Calculated properties

| crystal | system | theory | Wiberg bond index of the Si–O bond to the leaving group | IAO partial charge of the central Si [e] | leaving O atom charge (IAO) [e] |
|---|---|---|---|---|---|
| fifth transition state in the aqueous cleavage of the Si-O bond of SiF3-OSiH3 (a cluster model of SiO2) by F⁻ | 6 further explicit waters, etchant at 1 mol/L, associative path; at this point: Si-O breaks | ωB97M-V/SMD//B3LYP-D4 | 0.10 | 2.02 | -0.88 |
| the second transition state in the aqueous cleavage of the Si-O bond of Si(C6H5)(OH)2-OSiH3 (a cluster model of a low-k film or a silane's monolayer) by F⁻ | 3 further explicit waters, etchant at 1 mol/L, associative path; at this point: Si-O breaks | ωB97M-V/SMD//B3LYP-D4 | 0.22 | 1.83 | -1.03 |